DFT results

Compound  Symmetry  System  experiment  Theory  Remark  Result
Ti4H5  P-42m  neutral Ti vacancy, 36-atom cell, H-rich  -  MACE-MPA-0 (machine-learned potential)  -  formation energy 1.6 eV
HfPtS4  C2/m, monoclinic  2D form, 2 layers thick  -  HSE06@PBE  -  calculated smallest direct gap 2.046 eV
PbTiBr6  R3, rhombohedral  2D form, 4 layers thick  -  LDA  -  calculated smallest direct gap 1.206 eV
Au  -  (111) face, 18.8 Å thick layer  Au (fcc, Fm-3m): mean surface energy = 1.4 J/m²  PBE  doubtful: it includes the strain energy of another functional's geometry  surface energy 0.7 J/m²
GeSi7  P-43m, cubic  neutral Si antisite on the Ge site, germanium-rich, 32 atoms/cell  -  MS2  doubtful: it includes the strain energy of another functional's geometry  formation energy -0.1 eV
NiO  R-3m  neutral O vacancy, 28-atom cell, O-rich  -  AM05  doubtful: it includes the strain energy of another functional's geometry  formation energy 2.2 eV
ZnSe  -  film with its surfaces parallel to the (11-20) planes, thickness of about 8 Å, with substitution of the outermost Se by Te  -  PBE  -  ionization energy 5.6 eV
YNbO4  P2_1, monoclinic  -  -  MACE-MPA-0+D3(BJ) (machine-learned potential)  -  lowest optical phonon at the zone centre (negative if imaginary) 95.35 cm⁻¹